Computed values

Compound & Symmetry & Functional & Magnetic moment per atom [μ_B/atom] \\
\hline
orthorhombic ZrCuKTeSe$_{2}$ & Pnma & r²SCAN & 0.00 \\
hexagonal PbTaZr$_{2}$LuC$_{3}$ & P$\bar{6}$m2 & r²SCAN & 0.00 \\
tetragonal Re$_{2}$Mo$_{3}$Ba$_{3}$Tl$_{2}$O$_{20}$ & I4$_{1}$/a & r²SCAN & 0.00 \\
rhombohedral Re$_{2}$B$_{3}$ & R$\bar{3}$m & r²SCAN & 0.00 \\
tetragonal Mo$_{4}$KO$_{8}$ & I4/m & r2SCAN+U+rVV10 & 0.69 \\
delafossite ScCuO$_{2}$ & R$\bar{3}$m & r²SCAN & 0.00 \\
MgSiSeS2 & Cmc21 & rev-vdW-DF2 & 0.00 \\
Al17O21N3 & P1 & r²SCAN & 0.00 \\
rhombohedral WTeO$_{6}$ & R$\bar{3}$ & r2SCAN+U+rVV10 & 0.00 \\
orthorhombic InCd$_{2}$LiSe$_{2}$S$_{2}$ & Pmc2$_{1}$ & r2SCAN+rVV10 & 0.00 \\
cubic Bi$_{4}$Ag$_{3}$O$_{12}$ & Im$\bar{3}$ & r²SCAN & 0.00 \\
hexagonal In$_{2}$Sc$_{6}$N$_{5}$ & P6$_{3}$/mmc & r2SCAN+rVV10 & 0.00 \\